First-principles data

CdLi<sub>2</sub>SiTe<sub>4</sub> [I-4] | PET-OMAD-S (machine-learned potential) | ΔH<sub>f</sub> -0.48 eV per atom
Sn<sub>2</sub>Cu<sub>3</sub>Ni<sub>3</sub> [R-3m], P = 10 GPa | DFT-PBE | a-axis lattice constant 4.165 angstrom | lattice constant c 20.64 angstrom | ρ<sub>calc</sub> 9.707 g/cc | avg. NN distance r<sub>NN</sub> 2.542 angstrom | distance from tin to the closest atom in its first coordination shell 2.537 angstrom | maximum distance from Sn to its first-shell neighbors 2.984 angstrom
ordered Hf<sub>0.25</sub>Ti<sub>0.75</sub>O<sub>2</sub> [Cm] | GFN1-xTB (tight binding) (remark: doubtful) | conduction-band effective mass 2.95 m0
ilmenite cadmium metastannate [R-3] | DFT-PBEsol | theoretical E<sub>g</sub> 1.12 eV [measured: band gap = 3.07 eV (ilmenite)]
Cu<sub>8</sub>O<sub>2</sub>SeS [F-43m], (001) biaxial strain, ε = -2% | PET-OMat-S (machine-learned potential) | strain energy E<sub>s</sub> -0.779 meV/atom | mean in-plane stress σ<sub>∥</sub> (positive = tensile) 0.174 GPa
Sn<sub>8</sub>C<sub>7</sub>Ge [P3m1], (0001) biaxial strain, ε = +0.8% | DFT-PBE | electronic density of states near the Fermi level (within about 0.4 eV) 0.126 states/eV per atom
Mg<sub>2</sub>AgAu [Fm-3m] | optB88-vdW | theoretical E<sub>g</sub> 0.00 eV
1T-stannic selenide | DFT (LDA) | Hill-averaged shear modulus G<sub>H</sub> 20.86 GPa | aggregate Young's modulus Y (VRH) 54.52 GPa | C<sub>11</sub> 108.8 GPa | C<sub>12</sub> 36.49 GPa | C<sub>13</sub> 35.25 GPa
Al<sub>3</sub>PAs<sub>2</sub> [P3m1], +1.5% [11-20]/[0001] shear strain | DFT-PBE | theoretical lowest direct band-gap energy E<sub>dir</sub> 1.991 eV
luzonite-type In<sub>0.25</sub>Ga<sub>0.75</sub>As, (001) biaxial strain, ε = -1.2% | GW (G0W0@PBE) | theoretical E<sub>g</sub> 0.91 eV [measured: In0.25Ga0.75As (alloy, F-43m): band gap = 1.18 eV (film, strained on GaAs, optical measurement)]
Cu<sub>2</sub>NiIr [P4mm] | SevenNet-l3i5 (machine-learned potential) | ΔH<sub>f</sub> 0.11 eV per atom
PbGe3 [P3m1] | revPBE+D3(BJ) | electronic density of states near the Fermi level (within about 0.2 eV) 0.159 states/eV per atom
Al<sub>2</sub>CuRu [P4/mmm], under biaxial strain of -3% in the (100) plane, other dimensions fixed | DFT-PBE (remark: doubtful) | strain energy E<sub>s</sub> 29.09 meV/atom
lithium metatantalate (LiTaO<sub>3</sub>) [Cmcm] | DFT-PBEsol | total energy with respect to the R3c structure 190.2 meV/atom
MoHfCN [P3m1], (0001) biaxial strain, ε = -2% | DFT-PBEsol | electronic density of states near the Fermi level (within about 0.2 eV) 0.353 states/eV per atom | Fermi-surface average of v<sub>F</sub> 3.634 10⁵ m/s | strain energy E<sub>s</sub> 20.24 meV/atom | mean in-plane stress σ<sub>∥</sub> (positive = tensile) -14.79 GPa
Sr<sub>2</sub>PH [P4/mmm], at the lattice parameters of Sr<sub>2</sub>AsH | PET-MAD-S 1.6 (machine-learned potential) | bulk modulus B<sub>0</sub> 34 GPa